Q: What does PBEsol on HSE06 geometries give for an N dangling bond (backed by three Ga) with added H (charge +1; spin moment 1 μB; 0.4 Å into the Al0.25Ga0.75N from the interface at the N face (000-1) of Al0.25Ga0.75N; nearest its centre are H at 0.5 Å, N at 0.5 Å and Ga at 2.1 Å) in a stack of polar-oriented Al0.25Ga0.75N with SiO2 overlayers (remark: atoms' shifts narrowly missed their lab check; one small model of the interface; its carriers may lie in a trap of the stack's own)?
A: The initial-state N 1s binding-energy shift caused by the defect (one atom 0.5 Å from the defect's centre) is 0.58 eV, the initial-state Ga 2p binding-energy shift caused by the defect (mean over 2 atoms 2.1 Å from the defect's centre, the lower in value of 2 sorts there) is 0.46 eV, the initial-state Ga 2p binding-energy shift caused by the defect (one atom 2.1 Å from the defect's centre, the higher in value of 2 sorts there) is 0.52 eV, the initial-state O 1s binding-energy shift caused by the defect (one atom 2.5 Å from the defect's centre) is 0.73 eV, the initial-state O 1s binding-energy shift caused by the defect (one atom 2.6 Å from the defect's centre) is 1.60 eV and the initial-state O 1s binding-energy shift caused by the defect (one atom 2.7 Å from the defect's centre) is 1.71 eV.

Task: estimate the PBEsol on HSE06 geometries result for a Ga dangling bond (backed by three N) with added O (charge +1; 0.3 Å into the GaN from the interface at the Ga face (0001) of GaN; nearest its centre are Ga at 0.9 Å, O at 0.9 Å and N at 1.8 Å) in a stack of SiO2 on the polar faces of GaN (remark: atoms' shifts narrowly missed their lab check; one small model of the interface).
Answer: initial-state N 1s binding-energy shift caused by the defect (one atom 3.6 Å from the defect's centre) 0.63 eV, initial-state Ga 2p binding-energy shift caused by the defect (mean over 2 atoms 3.7 Å from the defect's centre, the lower in value of 2 sorts there) 0.52 eV, initial-state Ga 2p binding-energy shift caused by the defect (one atom 3.7 Å from the defect's centre, the higher in value of 2 sorts there) 0.57 eV, initial-state O 1s binding-energy shift caused by the defect (one atom 3.9 Å from the defect's centre) 0.26 eV and initial-state N 1s binding-energy shift caused by the defect (one atom 4.1 Å from the defect's centre) 0.43 eV

Q: What does PBEsol on HSE06 geometries give for an N vacancy (charge 0; spin moment 1 μB; 0.4 Å into the amorphous Si4O5N2 from the interface; nearest its centre are Si at 1.4 Å, Si at 1.5 Å and Si at 2.0 Å) in a stack of Si4O5N2/Si(001) (remark: atoms' shifts narrowly missed their lab check; one small model of the interface)?
A: The initial-state N 1s binding-energy shift caused by the defect (one atom 2.6 Å from the defect's centre) is 0.18 eV, the initial-state N 1s binding-energy shift caused by the defect (one atom 2.7 Å from the defect's centre) is -0.02 eV, the initial-state O 1s binding-energy shift caused by the defect (one atom 2.9 Å from the defect's centre) is 0.05 eV, the initial-state Si 2p binding-energy shift caused by the defect (one atom 3.1 Å from the defect's centre) is 0.03 eV, the initial-state O 1s binding-energy shift caused by the defect (one atom 3.2 Å from the defect's centre) is 0.12 eV and the initial-state Si 2p binding-energy shift caused by the defect (one atom 3.3 Å from the defect's centre) is 0.18 eV.

Q: What does PBEsol on HSE06 geometries give for an N vacancy (charge +1; 0.9 Å into the GaN from the interface at the N face (000-1) of GaN; nearest its centre are Ga at 1.9 Å, Ga at 1.9 Å and Ga at 1.9 Å) in a stack of Al2O3 on (0001)-oriented GaN (remark: atoms' shifts narrowly missed their lab check; one small model of the interface; the glass has partly ordered)?
A: The initial-state N 1s binding-energy shift caused by the defect (mean over 2 atoms 3.1 Å from the defect's centre) is 0.52 eV, the initial-state N 1s binding-energy shift caused by the defect (mean over 2 atoms 3.2 Å from the defect's centre, the lower in value of 2 sorts there) is 0.39 eV, the initial-state N 1s binding-energy shift caused by the defect (mean over 3 atoms 3.2 Å from the defect's centre, the higher in value of 2 sorts there) is 0.45 eV, the initial-state N 1s binding-energy shift caused by the defect (mean over 2 atoms 3.3 Å from the defect's centre) is 0.30 eV and the initial-state Ga 2p binding-energy shift caused by the defect (one atom 3.4 Å from the defect's centre) is 0.27 eV.

Task: estimate the PBEsol on r²SCAN geometries result for La on Ta's site (0.8 Å outside the electrode's outer plane; nearest its centre are La at 0.0 Å, O at 2.4 Å and N at 2.5 Å) in a stack of amorphous Al2O3 film with TaN(001) top and bottom electrodes and 4.8 × 10¹⁴ cm⁻² of extra oxygen (remark: atoms' shifts narrowly missed their lab check; one small model of the interface; the stack has a lower, rebuilt form; includes a wider rearrangement of the stack; atoms move off their sites).
Answer: initial-state N 1s binding-energy shift caused by the defect (one atom 2.8 Å from the defect's centre) -0.22 eV, initial-state O 1s binding-energy shift caused by the defect (one atom 3.0 Å from the defect's centre) 0.08 eV, initial-state O 1s binding-energy shift caused by the defect (one atom 3.2 Å from the defect's centre) -0.01 eV, initial-state Ta 4f binding-energy shift caused by the defect (one atom 3.3 Å from the defect's centre, the 3rd highest in value of 3 sorts there) -0.27 eV, initial-state Ta 4f binding-energy shift caused by the defect (one atom 3.3 Å from the defect's centre, the 2nd highest in value of 3 sorts there) 0.00 eV and initial-state Ta 4f binding-energy shift caused by the defect (one atom 3.3 Å from the defect's centre, the highest in value of 3 sorts there) 0.11 eV

Q: What does PBEsol on HSE06 geometries give for an N vacancy (charge -1; 3.7 Å into the amorphous Si3N4 from the interface at the N face (000-1) of Al0.25Ga0.75N; nearest its centre are Si at 1.1 Å, Si at 2.2 Å and Si at 2.4 Å) in a stack of polar-oriented Al0.25Ga0.75N with Si3N4 overlayers (remark: atoms' shifts narrowly missed their lab check; one small model of the interface)?
A: The initial-state N 1s binding-energy shift caused by the defect (one atom 3.4 Å from the defect's centre) is -2.04 eV, the initial-state N 1s binding-energy shift caused by the defect (one atom 3.5 Å from the defect's centre) is -0.68 eV, the initial-state N 1s binding-energy shift caused by the defect (one atom 3.6 Å from the defect's centre) is -0.39 eV and the initial-state Si 2p binding-energy shift caused by the defect (one atom 3.6 Å from the defect's centre) is -0.88 eV.